{"compound": "amorphous InGaZnO4 (cooled at 270 K/ps)", "system": "Zn atom (bonded to 4 O; 3.04 Å from the defect) at an O vacancy (charge +2; the missing O was bonded to 1 Ga and 2 Zn; nearest metals Ga at 2.0 Å, Ga at 3.0 Å, Zn at 3.0 Å, Zn at 3.0 Å and Ga at 3.1 Å)", "method": "DFT (r2SCAN)", "remark": "not checked against measurements; a learned potential made the glass; includes a lasting rearrangement of the glass; without the cell's charged background, about 0.2 eV higher per unit of positive charge; with the core hole its sign may differ", "ΔEB(Zn 1s, initial state) with respect to the pristine-film Zn average [eV]": 0.12, "Zn 1s binding energy shift in the initial-state approximation, relative to the same atom without the defect [eV]": 0.32}
{"compound": "amorphous Ga-Zn oxide (Ga:Zn = 1:5)", "system": "Zn atom (with a share of the trapped electrons; neighbours O at 1.95, 2.08 and 2.09 Å; nearest metal Zn at 2.49 Å; 1.3 Å from the defect) at an O vacancy (charge 0; the missing O was bonded to 1 Ga and 3 Zn; nearest metals Zn at 1.3 Å, Zn at 1.6 Å, Zn at 1.8 Å, Ga at 2.3 Å and Zn at 3.3 Å)", "method": "DFT (r2SCAN)", "remark": "not checked against measurements; a learned potential made the glass; with the core hole its sign may differ", "ΔEB(Zn 1s, initial state) with respect to the pristine-film Zn average [eV]": 0.94, "Zn 1s binding energy shift in the initial-state approximation, relative to the same atom without the defect [eV]": 0.91}